Computed values

Task: estimate the r2SCAN result for rhombohedral Cd5Zn2S6Se (R3m) (-3% uniaxial strain along [0001]).
Answer: length of lattice vector a 4.119 Å, unit cell dimension c 68.34 Å, ρ_calc 4.782 g/cm^3, average nearest-neighbor distance 2.451 Å, minimum distance from Zn to its nearest neighbors 2.305 Å and longest Zn bond length in the first coordination shell 2.484 Å

Q: What does PBEsol give for tetragonal Mn3Ir (I4/mmm)?
A: The length of lattice vector a is 3.572 Å, the unit cell dimension c is 14.29 Å, the ρ_calc is 13.00 g/cm^3, the average nearest-neighbor distance is 2.512 Å, the minimum distance from Ir to its nearest neighbors is 2.521 Å and the longest Ir bond length in the first coordination shell is 2.532 Å.
As measured, Mn3Ir (L12 (AuCu3 type), Pm-3m) has a density of 11070 kg/m³, or 11.07 g/cm³.

Task: estimate the PBEsol result for orthorhombic NaLi2Ba3SbBi2 (Ima2).
Answer: direction-averaged hole mass mh (harmonic mean) 0.174 m_0 and E − E(Amm2 ordering) 3.766 meV atom⁻¹

Task: estimate the r2SCAN result for hexagonal Nb4Ga3 (P6/mmm) (+0.5% uniaxial strain along [1-100]).
Answer: length of lattice vector a 5.155 Å, unit cell dimension c 5.016 Å, ρ_calc 8.387 g/cm^3, average nearest-neighbor distance 2.613 Å, minimum distance from Ga to its nearest neighbors 2.563 Å and longest Ga bond length in the first coordination shell 2.918 Å

Task: estimate the PET-MAD-S 1.6 (machine-learned potential) result for tetragonal Hf4ZrN4 (I4/m).
Answer: C44 111.3 GPa, Hill-averaged Poisson ratio 0.234, longitudinal wave speed cL in a polycrystal 5.649 km s⁻¹, transverse acoustic velocity vT in polycrystalline form 3.330 km s⁻¹ and Debye temperature derived from elastic moduli 467.5 K

Task: estimate the GW (G0W0 from PBE) result for rhombohedral CdZnTe2 (R3m).
Answer: computed band gap 1.65 eV

Task: estimate the PBEsol result for tetragonal KMnAs (P4/nmm) (at 4.5 GPa).
Answer: length of lattice vector a 3.761 Å, unit cell dimension c 8.111 Å, ρ_calc 4.890 g/cm^3, average nearest-neighbor distance 2.596 Å and average distance from the K site to its 8 nearest neighbors 3.263 Å

Task: estimate the PBEsol result for tetragonal WPd3Cu2 (P4/mmm) (-2% biaxial strain in the (001) plane).
Answer: electronic DOS in a window of about ±0.2 eV centered on the Fermi energy 0.610 states/eV per atom and average of the two in-plane principal stresses (tension taken as positive) -4.947 GPa

Task: estimate the PBEsol result for monoclinic BZO (P21/m) (remark: doubtful).
Answer: direction-averaged hole mass mh (harmonic mean) 2.418 m_0

Q: What does PET-OMat-S (machine-learned potential) give for orthorhombic Fe5Al2Si (Fmmm)?
A: The volume is 11.2 Å3/atom.

Q: What does PET-MAD-S 1.6 (machine-learned potential) give for monoclinic CsCdGaP2 (C2/m) (remark: without LO-TO splitting)?
A: The top zone-centre optical mode is 367 1/cm.

Q: What does HSE06 give for monoclinic AgCdAlTe3 (Cm) (-0.8% biaxial strain in the (001) plane)?
A: The electron effective mass is 0.13 m_0.